Calculated properties

- W (110), bare, reaction Mo(cht)(CO)3 → C10H7MoO3* + H* (by C-H scission; Mo(cht)(CO)3 = tricarbonyl(cycloheptatriene)molybdenum) at a full inhibitor layer of butanal (bound by butanal → C4H7O* + ½ H2; 4.0 per nm²), 1.48 nm² supercell: r2SCAN+rVV10 d$_{TS}$(C–H), reacting atoms 1.81 Å, d$_{TS}$(H–W), reacting atoms 2.15 Å, d$_{TS}$(C–W), reacting atoms 3.90 Å